First-principles data

crystal, space group, case, functional, remark, result
MgLa2GeO6, R-3, at 15 GPa, r2SCAN, without LO-TO splitting, highest zone-center phonon 813 cm⁻¹
HgZnSSe, R3m, -0.5% isotropic strain within the (0001) plane, Stillinger-Weber (force field), -, volume 23.7 Å³ per atom
NaIBr₆, R3̄, -, PBEsol+SOC, -, electron effective mass 3.97 electron masses
AlBPSb, P3m1, -, LDA, -, computed smallest direct gap 1.231 eV
Sc₂In₃GaN₆, C2/m, -, HSE06, -, computed band gap 2.49 eV
MgMn2O3, Immm, -, PBEsol, not the ground state, volume 10.1 Å³ per atom
NaICl₆, R3̄, -, vdW-DF-C09, -, bulk modulus 26 GPa
Y₆AlGaSe₄, C2/m, +1.5% isotropic strain within the (001) plane, r2SCAN, -, volume 25.3 Å³ per atom
Sc₂TlO₄F, C2/m, -, HSE06, -, computed smallest direct gap 3.423 eV
Ti₆CuRu₂Zn₃, Cmmm, -, PET-OMat-S (machine-learned potential), -, bulk modulus 138 GPa
CdCN2, R-3m, +1.2% shear strain between [11-20] and [1-100], PBEsol, without LO-TO splitting, highest zone-center phonon 2044 cm⁻¹
LaRu₂Si₂N, I4/mmm, uniaxial [110] strain of +3%, HSE06, -, "density of states within about 0.2 eV of the Fermi level 0.112 states/eV per atom; energy relative to the unstrained cell 9.004 meV/atom; uniaxial stress, positive in tension 5.937 GPa"
Zr₂GeSi₂, C2/c, -, PBEsol, -, lowest optical phonon at the zone centre (negative if imaginary) 117.9 cm⁻¹; electron-phonon coupling constant λ 0.575; electrons' mean free path at 300 K 4.749 nm
Pt₅AlGa, P4/mmm, -, HSE06, -, lowest optical phonon at the zone centre (negative if imaginary) 64.23 cm⁻¹
LaScGa₂, P4/mmm, uniaxial [001] strain of +0.5%, PBEsol, -, lowest optical phonon at the zone centre (negative if imaginary) 88.75 cm⁻¹
BaMg₂In₂, I4/mmm, -, r2SCAN, -, density of states within about 0.2 eV of the Fermi level 0.482 states/eV per atom